Calculations on AlH3(NMe3) adsorbed on Ru(0001), with a full layer of H in fcc hollows (coverage 0.99 per nm², intact) with vdW-DF2 (remark: not checked against measurements) yield an energy of adsorption, negative when adsorption is favorable of -0.24 eV. With r2SCAN+rVV10, we obtain for ZrCl4(ads) on dehydrated amorphous SiO2, 1.4 free OH per 100 Å², strained Si exposed (0.69 intact molecules per nm²) (remark: this method missed its lab check; one small patch, and a learned potential made the glass; the surface is metastable, as it has a lower form; at best metastable, as a reacted form is lower in r2SCAN+rVV10) an energy of adsorption, negative when adsorption is favorable of -1.08 eV.